First-principles data

SbFeO2F2 (C2/c)
functional: r²SCAN
smallest first-neighbour distance of fluorine: 1.976 Å
d_max from F to its first coordination shell: 1.987 Å

CuCs₂F₆ (Fm-3m), -4.5% biaxial strain in the (001) plane
functional: GGA-PBEsol
remark: doubtful
smallest first-neighbour distance of fluorine: 1.803 Å
d_max from F to its first coordination shell: 1.916 Å
lattice strain Δd/d0 of the (001) planes: 6.672 %